First-principles data

Calculations on ordered Ta₀.₂Nb₀.₈Ru (space group C2/m) with SevenNet-0 (machine-learned potential) yield a compression modulus of 207 GPa.
With GGA-PBEsol, we obtain for Y₄S₅O (space group P2₁2₁2) a compression modulus of 74 GPa.
With MEAM (force field), we obtain for Ni₂CoMn (space group Pmmm) a compression modulus of 182 GPa.
Calculations on AlTlNi₆N₂ (space group P4/mmm) with r²SCAN yield a compression modulus of 202 GPa.
With r²SCAN, we obtain for ordered SnS₁.₂₅Se₀.₇₅ (space group R3m) a compression modulus of 42 GPa.
With MACE-MPA-0 (machine-learned potential), we obtain for FeZrRbAs₂ (space group I-4m2) (remark: doubtful: it relaxed to a cell whose proportions differ from the given one's by over 8%) a compression modulus of 28 GPa.
With GGA-PBEsol, we obtain for Ta (space group Im-3m) a compression modulus of 210 GPa. In the lab, Ta (Im-3m) shows a bulk modulus of 193 GPa.
Calculations on Si7Ge (space group P-43m) with AM05 yield a compression modulus of 90 GPa.
Calculations on ordered MoAs₀.₅P₀.₅ (space group Pmn2₁) with MACE-MPA-0 (machine-learned potential) yield a compression modulus of 210 GPa.
Calculations on Ga₂Na₂Si₃GeO₁₂ (space group P1) with MACE-MPA-0 (machine-learned potential) yield a compression modulus of 107 GPa.
Calculations on S (sulphur) (space group C2) with PBE+D3(BJ) yield a compression modulus of 16 GPa. When S (orthorhombic, Fddd) is measured, the bulk modulus is 7.7 GPa.
With MACE-MPA-0 (machine-learned potential), we obtain for GaAlSc₂O₆ (space group R3) a compression modulus of 175 GPa.